DFT (PBEsol) gives interstitial B at the (112)[1-10] symmetric tilt grain boundary in C11b WSi2 (one solute atom per 0.82 nm²) (remark: not checked against measurements) a segregation energy for the energetically preferred site, interstitial solute in bulk WSi2 as reference (negative = stable segregation) of -1.99 eV.